First-principles data

- wurtzite aluminum nitride, neutral Al vacancy, 36-atom simulation cell: GGA-PBE net spin magnetization integrated over the cell 3 Bohr magnetons, maximum site-projected spin moment 0.434 Bohr magnetons
- alpha-gallium oxide, Cd dopant on a Ga site, 12.5% Cd doping: revPBE+D3(BJ) net spin magnetization integrated over the cell 1 Bohr magnetons, maximum site-projected spin moment 0.161 Bohr magnetons
- MgCd2S3 (I-4m2), As dopant on a S site (next to 4 Cd), 1/15 substitution: GGA-PBE net spin magnetization integrated over the cell 0.999 Bohr magnetons, maximum site-projected spin moment 0.234 Bohr magnetons
- TiMoS3Te (P3m1), neutral S vacancy (site 1 of 3), 24-atom simulation cell: r2SCAN meta-GGA (remark: doubtful) net spin magnetization integrated over the cell 0.000 Bohr magnetons
- Li4Mg2SiSn (Cmm2), neutral Si vacancy, 32-atom simulation cell: LAK (remark: doubtful: the moment doesn't fit the electron count, so bands are partly filled on this k-mesh) net spin magnetization integrated over the cell 0.901 Bohr magnetons, maximum site-projected spin moment 0.026 Bohr magnetons
- Lu2NbVO8 (I-4), neutral Lu vacancy (site 1 of 2), 24-atom simulation cell: GGA-PBEsol net spin magnetization integrated over the cell 3 Bohr magnetons, maximum site-projected spin moment 0.256 Bohr magnetons
- Ga4TeSe2S (P2/m), Cl substituting for Te, 25% Cl: PBE+D3 (remark: doubtful) net spin magnetization integrated over the cell 0.339 Bohr magnetons, maximum site-projected spin moment 0.097 Bohr magnetons
- Ga2TeSe (P6_3mc), neutral Ga on the Te site, 32-atom simulation cell: PBE+D3 (remark: doubtful: the moment doesn't fit the electron count, so bands are partly filled on this k-mesh) net spin magnetization integrated over the cell 0.778 Bohr magnetons, maximum site-projected spin moment 0.225 Bohr magnetons
- Ba2H3NO6 (P-62m), K dopant on a Ba site, 1/4 substitution: GGA-PBEsol net spin magnetization integrated over the cell 0.998 Bohr magnetons, maximum site-projected spin moment 0.124 Bohr magnetons
- MgCdS2O8 (Amm2), N dopant on an O site (site 2 of 4), 6.25% N doping: PBE+D3 net spin magnetization integrated over the cell 1 Bohr magnetons, maximum site-projected spin moment 0.279 Bohr magnetons
- lanthanum lutetium oxide (Pnma), Cl dopant on an O site (4-fold site), 8.33% Cl doping: r2SCAN+rVV10 (remark: doubtful) net spin magnetization integrated over the cell 1 Bohr magnetons
- Bi2Sb2S3Te3, Sn substituting for Bi in a sheet, 1 in 4: DFT-LDA (remark: doubtful) net spin magnetization integrated over the cell 0.396 Bohr magnetons, maximum site-projected spin moment 0.062 Bohr magnetons
- LiInBr2I2 (P2/m), Zn substituting for In, 1 in 4: PBE+D3(BJ) (remark: doubtful) net spin magnetization integrated over the cell 0.307 Bohr magnetons, maximum site-projected spin moment 0.029 Bohr magnetons
- Na2NiO2 (C2/m), Au substituting for Ni, 1 in 7: BLYP net spin magnetization integrated over the cell 1 Bohr magnetons, maximum site-projected spin moment 0.373 Bohr magnetons
- InGaZnO4 (R3m), Hg substituting for Ga, 1 in 4: GGA-PBE net spin magnetization integrated over the cell 0.969 Bohr magnetons, maximum site-projected spin moment 0.259 Bohr magnetons
- HfZr3O8 (Pmm2), Sc dopant on a Zr site (site 2 of 2), 1/6 substitution: GGA-PBEsol (remark: doubtful) net spin magnetization integrated over the cell 0.333 Bohr magnetons, maximum site-projected spin moment 0.035 Bohr magnetons
- W3MoS4Te4 (P3m1), neutral W vacancy (site 2 of 3), 36-atom cell: DFT-LDA (remark: doubtful) net spin magnetization integrated over the cell 0.002 Bohr magnetons
- nitratine (NaNO3) (R-3c), neutral N interstitial, 30-atom cell: r2SCAN+D3(BJ)-ATM net spin magnetization integrated over the cell 1 Bohr magnetons, maximum site-projected spin moment 0.212 Bohr magnetons
- spinel cadmium thioaluminate (Fd-3m), As dopant on a S site, 6.25% As doping: DFT-LDA (remark: doubtful) net spin magnetization integrated over the cell 0.333 Bohr magnetons, maximum site-projected spin moment 0.185 Bohr magnetons
- α-LiH2N (I-4), C substituting for N, 25% C: PBE+D3(BJ) net spin magnetization integrated over the cell 1 Bohr magnetons, maximum site-projected spin moment 0.669 Bohr magnetons
- Ga4Se3S (P3m1), Pb substituting for Ga (site 3 of 4), 6.25% Pb: PBE+D3 (remark: doubtful: the moment doesn't fit the electron count, so bands are partly filled on this k-mesh) net spin magnetization integrated over the cell 0.555 Bohr magnetons, maximum site-projected spin moment 0.077 Bohr magnetons
- WMoO6 (P4/nmm), N dopant on an O site (next to 1 W), 1/24 substitution: WC net spin magnetization integrated over the cell 1.009 Bohr magnetons, maximum site-projected spin moment 0.227 Bohr magnetons
- HfSn2GeO8 (Cmm2), Bi substituting for Sn (site 1 of 2), 1 in 4: PW91 (remark: doubtful) net spin magnetization integrated over the cell 0.169 Bohr magnetons, maximum site-projected spin moment 0.031 Bohr magnetons
- Rb2O6IBr (R3m), N dopant on an O site (next to 1 I), 4.17% N doping: GGA-PBEsol net spin magnetization integrated over the cell 1 Bohr magnetons, maximum site-projected spin moment 0.587 Bohr magnetons